Within PBEsol, Hf3Rh intermetallic (Fm-3m) (remark: doubtful: two programs disagree under PBEsol) is found to have a λ of 0.964.
Within PBEsol, In5Sn intermetallic (C2/m) is found to have a λ of 1.211 and an electronic MFP λ_e (T = 300 K) of 5.981 nm.
Within r2SCAN, ScRhPtAu (Pmmm) is found to have a λ of 0.319 and an electronic MFP λ_e (T = 300 K) of 6.650 nm.
Pt3Au intermetallic (Cmmm) was studied in PBEsol, where its λ equals 0.339 and its electronic MFP λ_e (T = 300 K) equals 8.592 nm.
Within PBEsol, ordered Hf0.25Ti0.75N (Pm-3m) is found to have a λ of 0.738 and an electronic MFP λ_e (T = 300 K) of 3.845 nm.
Sc3Al intermetallic (Pm-3m) was studied in r2SCAN (remark: doubtful: two programs disagree under PBEsol), where its λ equals 0.508.
Within r2SCAN, ordered Zr0.5Ti0.5C (Pmmn) is found to have a λ of 0.242 and an electronic MFP λ_e (T = 300 K) of 16.32 nm.
Within r2SCAN, Ca2Zn3 intermetallic (Immm) is found to have a λ of 0.393 and an electronic MFP λ_e (T = 300 K) of 7.569 nm.